formula, space group, system, method, remark, E_vac − E_CBM [eV], lab value
sodium uranium oxide (Na4UO5), I4/m, "(001)-oriented surface, 9.2 Å film", r²SCAN+D3(BJ), -, 1.90, -
Na2H6PtO6, P-3, "nanosheet, 1 layer", TASK, -, 0.98, -
ordered InSe0.5S0.5 (100) surface, Pmn21, 10.1 Å film, mBEEF, -, 4.33, -
tin zinc telluride (SnZnTe2), P63mc, "nanosheet, 1 layer", TM, doubtful, 4.68, -
RbCrVCl6, -, "(11-20) film, about 9 Å thick, with I for the outermost Cl", HSE12s, -, 5.30, -
ordered Sc0.4In0.4Ga0.2N (010) surface, Immm, 9.1 Å film, DFT (PBEsol), -, 3.46, -
Rb2HgGeSe4, I-4, "(100) surface, 15.5 Å film", hybrid DFT (HSE06), -, 3.58, -
scandium oxide chloride, -, "Br atom occupying a Cl lattice site (BrCl) in a sheet, 1 in 8", DFT (r2SCAN), -, 3.89, -
ordered In0.2Ga0.8As0.8Sb0.2 (100) surface, Imm2, 8.3 Å film, DFT (r2SCAN), -, 3.95, -
zirconium tin selenide (ZrSnSe4), -, nanosheet, hybrid DFT (HSE06), doubtful, 4.31, -
Cd6SSe5 (10-10) surface, P31m, 12.8 Å film, DFT (r2SCAN), -, 4.32, -
magnesium cadmium zinc selenide (MgCdZnSe3), Imm2, "(010)-oriented surface, 8.3 Å film", SCAN+rVV10, -, 3.89, -
t-hafnium(IV) oxide (101) surface, -, 14.6 Å film, TASK, -, 1.33, HfO2 (phase not stated): electron affinity = 2.7 eV
magnesium dicarbide, -, "(110) slab, about 14 Å thick, with Si for the outermost C", DFT (r2SCAN), -, 3.86, -
ordered Sc0.8Ga0.2N (010) surface, Immm, 4.5 Å film, DFT (PBEsol), -, 2.89, -
Ca2NH, R-3m, "(11-20) surface, 3.5 Å film", r²SCAN+rVV10, -, 1.13, -